{"compound": "tetragonal Sr3Al8", "space_group": "No. 139", "method": "r2SCAN meta-GGA", "net moment [μB/atom]": 0.00}
{"compound": "tetragonal Li5AlSe4", "space_group": "No. 111", "method": "r2SCAN meta-GGA", "net moment [μB/atom]": 0.00}
{"compound": "W9C", "space_group": "Pmmn", "method": "r2SCAN meta-GGA", "net moment [μB/atom]": 0.00}
{"compound": "KNbMoO6", "space_group": "P4bm", "method": "DFT (PBEsol)", "net moment [μB/atom]": 0.00}
{"compound": "SrCoPdP2", "space_group": "C2/m", "method": "r2SCAN meta-GGA", "remark": "the magnetic order is undecided", "net moment [μB/atom]": 0.00}
{"compound": "Bi2FeO5", "space_group": "P4/nmm", "method": "r²SCAN+U+rVV10", "remark": "the magnetic order is undecided", "net moment [μB/atom]": 0.00}
{"compound": "orthorhombic InSnSiN3", "space_group": "No. 33", "method": "r²SCAN+rVV10", "net moment [μB/atom]": 0.00}
{"compound": "monoclinic La2Sn2O5", "space_group": "No. 11", "method": "r²SCAN+rVV10", "net moment [μB/atom]": 0.00}
{"compound": "orthorhombic LaFe2SbO6", "space_group": "No. 36", "method": "r2SCAN meta-GGA", "net moment [μB/atom]": 0.00}
{"compound": "Mg3V2O5", "space_group": "C2/m", "method": "r²SCAN+U", "net moment [μB/atom]": 0.00}
{"compound": "Ac2MgAgSbAs2", "space_group": "R3m", "method": "r²SCAN+rVV10", "net moment [μB/atom]": 0.00}
{"compound": "tetragonal Ni2Pd3Cu2Au", "space_group": "No. 115", "method": "r2SCAN meta-GGA", "net moment [μB/atom]": 0.30}
{"compound": "Ge3SiTe5", "space_group": "I4/mcm", "method": "r²SCAN+rVV10", "net moment [μB/atom]": 0.00}
{"compound": "tetragonal La6NbNi", "space_group": "No. 129", "method": "r2SCAN meta-GGA", "net moment [μB/atom]": 0.04}
{"compound": "FeIn2Se3S", "space_group": "P63/mmc", "method": "r²SCAN+rVV10", "net moment [μB/atom]": 0.00}
{"compound": "hexagonal BaLaO2", "space_group": "No. 194", "method": "r2SCAN meta-GGA", "net moment [μB/atom]": 0.00}
{"compound": "ZnScO", "space_group": "R-3", "method": "r2SCAN meta-GGA", "net moment [μB/atom]": 0.00}
{"compound": "tetragonal V2AuGe", "space_group": "No. 119", "method": "r2SCAN meta-GGA", "net moment [μB/atom]": 0.09}
{"compound": "orthorhombic ScCr2Co", "space_group": "No. 74", "method": "r2SCAN meta-GGA", "net moment [μB/atom]": 0.00}
{"compound": "tetragonal NbV2Ga", "space_group": "No. 131", "method": "r2SCAN meta-GGA", "net moment [μB/atom]": 0.00}
{"compound": "AlO(NO3)", "space_group": "P2/c", "method": "r²SCAN+rVV10", "net moment [μB/atom]": 0.00}
{"compound": "orthorhombic Ba2BiCoO5", "space_group": "No. 28", "method": "r²SCAN+U", "net moment [μB/atom]": 0.00}
{"compound": "orthorhombic NaMnFeO5", "space_group": "No. 36", "method": "r2SCAN meta-GGA", "net moment [μB/atom]": 0.00}
{"compound": "W", "space_group": "P63/mmc", "method": "r2SCAN meta-GGA", "net moment [μB/atom]": 0.00}
{"compound": "α-PbO2-type GeO2", "space_group": "No. 60", "method": "HSE06 hybrid DFT", "net moment [μB/atom]": 0.00}
{"compound": "monoclinic Co2O(PO4)", "space_group": "No. 15", "method": "HSE06 hybrid DFT", "net moment [μB/atom]": 0.00}
{"compound": "tetragonal CuNi2CrO6", "space_group": "No. 141", "method": "r²SCAN+U", "net moment [μB/atom]": 0.00}
{"compound": "monoclinic La2ZnNiS6", "space_group": "No. 14", "method": "r²SCAN+rVV10", "net moment [μB/atom]": 0.00}
{"compound": "triclinic Ge2TeS6", "space_group": "No. 1", "method": "r²SCAN+rVV10", "net moment [μB/atom]": 0.00}
{"compound": "Ti5NbNi4", "space_group": "P4/m", "method": "r2SCAN meta-GGA", "net moment [μB/atom]": 0.00}
{"compound": "orthorhombic SnMo2O7", "space_group": "No. 52", "method": "r²SCAN+rVV10", "net moment [μB/atom]": 0.03}
{"compound": "tetragonal Ca3Sb", "space_group": "No. 129", "method": "r2SCAN meta-GGA", "remark": "the magnetic order is undecided", "net moment [μB/atom]": 0.01}